First-principles data

| Formula | Symmetry | System | Method | Aluminum-27 nuclear quadrupole coupling eQV_zz/h [MHz] | Voronoi spin population of the atom [electrons] |
|---|---|---|---|---|---|
| α-Al2O3 | R-3c | C on Al's site next to Mg on Al's site, charge +2, spin 1, about C1 symmetry, nucleus: Al with 6 O at 1.79 to 2.01 Å, 3.3 Å from the atom with the most spin | DD-PBE0 on HSE06 geometries | -4.69 | -0.009 |